With MACE-MPA-0 (machine-learned potential), we obtain for Fe3Co2Ir2Cu (space group P4/mmm, tetragonal) ((2,2) superlattice) a volume of 12.6 Å³/atom. With DFT-LDA, we obtain for Cs2Al2BiAsH2 (space group P3m1, trigonal) ((1,1) superlattice) a computed band gap of 0.26 eV. Calculations on Ir3NiAu (space group P2/m, monoclinic) ((1,1) superlattice) with PET-OMat-S (machine-learned potential) yield a bulk modulus of 245 GPa. Calculations on TaRuGe (space group Pnma) with HSE06 hybrid DFT yield a volume of 15.2 Å³/atom. As measured, MoO3 (orthorhombic MoO3 type, Pnma) has a formation enthalpy of -180.3 kcal/mol (298 K). Calculations on MoO3 (space group P6_3, hexagonal) with r2SCAN meta-GGA yield an energy of formation of -2.07 eV/atom. Calculations on Nb3V3Ru2 (space group Amm2, orthorhombic) ((1,1) superlattice) with optB88-vdW (remark: doubtful: it includes the strain energy of another functional's geometry) yield an energy of formation of -0.19 eV/atom. With DFT (PBEsol), we obtain for CuRuAl2 (space group P4/mmm, tetragonal) ((1,1) superlattice) a volume of 13.1 Å³/atom. Calculations on NiAs-type IrSn with SOGGA yield a density of states within about 0.4 eV of the Fermi level of 0.445 states/eV per atom. Calculations on Sc2SbS (space group R-3m, rhombohedral) with r2SCAN meta-GGA yield a volume of 21.3 Å³/atom. Calculations on MnCrB2 (space group P2/c, monoclinic) ((2,2) superlattice) with HSE12 yield a density of states within about 0.4 eV of the Fermi level of 0.211 states/eV per atom, a spin polarisation near the Fermi level of -12.92 % and a largest spin moment on one atom of 3.064 μB. Calculations on TiPdSi (space group Pnma, orthorhombic) with r2SCAN meta-GGA yield an energy of formation of -0.88 eV/atom. With r2SCAN meta-GGA, we obtain for LaScAg2Cd2P4 (space group P3m1) (1 + 1 superlattice) a computed band gap of 0.76 eV.